Sn5Si3 [Amm2] / r2SCAN / volumetric mass density: 4.847 g/cc / average distance from each atom to its closest neighbor: 2.579 angstrom / unit cell dimension a: 4.348 angstrom / b lattice parameter: 8.632 angstrom / cell length c: 12.37 angstrom / average nearest-neighbor distance at the 4-coordinate Sn site: 2.720 angstrom
Li3O [P-31m] / r2SCAN / volumetric mass density: 1.037 g/cc / average distance from each atom to its closest neighbor: 1.873 angstrom / unit cell dimension a: 5.142 angstrom / cell length c: 5.147 angstrom / average nearest-neighbor distance at the 2-coordinate Li site: 1.873 angstrom